Computed values

[BLYP] CaHg2(11-20) surface [P6/mmm], thickness t = 9.8 Å: work function = 2.23 eV
[DFT-HSE06] Mg2TiAu3 [P4/mmm], (110) surface, 4.5 Å film: work function = 3.91 eV
[HSEsol] Y3Co2, thin film exposing the (0001) face, around 12 angstroms thick, outermost yttrium swapped out for lanthanum: work function = 2.17 eV
[DFT-r2SCAN] Mg3Y3CuGe2 [P-62m], (10-10) surface, 6.2 Å film: work function = 3.09 eV
[DFT-r2SCAN] Hf2RuSi2(010) surface [C2/m], thickness t = 4.0 Å: work function = 4.42 eV
[v2-sregTM] MgLaYAl(110) surface [F-43m], thickness t = 10.6 Å: work function = 3.50 eV
[N12] Ta7Cr6 [R-3m], (10-11) surface, 8.4 Å film: work function = 3.80 eV
[DFT-HSE06] TiVRuSn(110) surface [F-43m], thickness t = 8.9 Å: work function = 4.31 eV